[DFT (r2SCAN)] orthorhombic CaLaCu2Ge4 [Amm2, #38]: R(450 nm) = 48 %, R(550 nm) = 49 %, R(633 nm) = 53 %, R(650 nm) = 53 %
[DFT (r2SCAN)] Zr4InC3 [P63/mmc]: R(450 nm) = 43 %, R(550 nm) = 48 %, R(633 nm) = 50 %, R(650 nm) = 50 %
[DFT (r2SCAN)] orthorhombic ScMg2In [Cmcm, #63]: R(450 nm) = 52 %, R(550 nm) = 58 %, R(633 nm) = 61 %, R(650 nm) = 62 %
[DFT (r2SCAN)] La3Mg2In [P4/mmm]: R(450 nm) = 57 %, R(550 nm) = 58 %, R(633 nm) = 57 %, R(650 nm) = 57 %
[DFT (r2SCAN)] cubic Laves phase Au2Pb: R(450 nm) = 61 %, R(550 nm) = 57 %, R(633 nm) = 58 %, R(650 nm) = 59 %
[DFT (r2SCAN)] orthorhombic Zr2Zn3Al3 [Pmmm, #47]: R(450 nm) = 50 %, R(550 nm) = 50 %, R(633 nm) = 47 %, R(650 nm) = 46 %
[DFT (r2SCAN)] orthorhombic ZrPd6Al5 [Cmmm, #65]: R(450 nm) = 50 %, R(550 nm) = 55 %, R(633 nm) = 57 %, R(650 nm) = 58 %
[DFT (r2SCAN)] Fe2NiCuN [P4/mmm]: R(450 nm) = 41 %, R(550 nm) = 46 %, R(633 nm) = 44 %, R(650 nm) = 44 %
[DFT (r2SCAN)] Sc3MgGa12 [P4/mmm]: R(450 nm) = 74 %, R(550 nm) = 74 %, R(633 nm) = 73 %, R(650 nm) = 73 %
[DFT (r2SCAN)] tetragonal LaHfPd2 [P4/mmm, #123]: R(450 nm) = 42 %, R(550 nm) = 46 %, R(633 nm) = 52 %, R(650 nm) = 54 %
[DFT (r2SCAN)] PrCuSn2 [Cmcm]: R(450 nm) = 54 %, R(550 nm) = 57 %, R(633 nm) = 60 %, R(650 nm) = 60 %
[DFT (r2SCAN)] orthorhombic Rh2AuZn3 [Cmmm, #65]: R(450 nm) = 52 %, R(550 nm) = 55 %, R(633 nm) = 56 %, R(650 nm) = 56 %